Computed values

Ag1 Au1 In2 Nb2 (Amm2)
functional: r2SCAN+SOC
remark: doubtful: it includes the strain energy of another functional's geometry
E_mix (ref. NbAuIn and NbAgIn, both P63/mmc): 0.645 meV atom⁻¹